Simulation summary

| crystal | space group | case | theory | result |
|---|---|---|---|---|
| Bi2SbAsSe3Te3 | Pm | - | PBE+D3(BJ) | volume per atom 28.7 Å³/atom |
| AlAu4 | R-3m | Ge substituting for Al (Ge_{Al}), substituted fraction x = 1/7 | PET-MAD-S 1.6 (machine-learned potential) | substitutional energy 1.24 eV |